formula & symmetry & case & experimental value & functional & remark & ΔE$_f$ [eV/atom] \\
\hline
15R-ZnS & R3m & - & ZnS (sphalerite, F-43m): formation enthalpy = -202.9 kJ/mol (298 K) & PBEsol & - & -0.8 \\
ZrNbS3Te & P3m1 & - & - & LDA & doubtful: it includes the strain energy of another functional's geometry & -1.2 \\
ordered Hf$_{0.5}$Ti$_{0.5}$Si & Pmmm & - & - & PBEsol & doubtful: it includes the strain energy of another functional's geometry & -0.5 \\
TiTa$_3$O$_8$ & P4/mmm & - & - & MACE-MPA-0 (machine-learned potential) & - & -2.7 \\
Cd$_4$SnSiO$_8$ & F$\bar{4}$3m & - & - & PBE & - & -1.4 \\
Sn$_2$CGe & Cm & - & - & r²SCAN & - & 0.5 \\
AuBiF4 & Cmmm & - & - & SevenNet-l3i5 (machine-learned potential) & doubtful: it relaxed to a cell whose proportions differ from the given one's by over 8% & -1.7 \\
PdCu3InBi & P-6m2 & - & - & PBE & - & 0.1 \\
ThAu & Cmcm & - & - & rVV10+SOC & doubtful: it includes the strain energy of another functional's geometry & -0.7 \\
HfTi3Si4 & P21/m & P21/m order with 30% unlike pairs & - & PET-MAD-S 1.6 (machine-learned potential) & - & -0.8 \\
P$_2$Se$_3$ (diphosphorus triselenide) & P2$_1$/c & - & - & LAK & doubtful: it includes the strain energy of another functional's geometry & 0.0 \\
GeSiCSn & P3m1 & - & - & WC & doubtful: it includes the strain energy of another functional's geometry & 0.5 \\
Na$_2$CdSe$_2$O$_6$ & R$\bar{3}$m & - & - & PBE & - & -1.2 \\
NiCoB$_2$ & Pmn2$_1$ & - & - & LDA & doubtful: it includes the strain energy of another functional's geometry & -0.5 \\
NbTa$_5$C$_6$ & P$\bar{3}$m1 & - & - & r²SCAN & - & -0.7 \\
TaVO$_5$ & I4mm & - & - & PBE & doubtful & -2.4 \\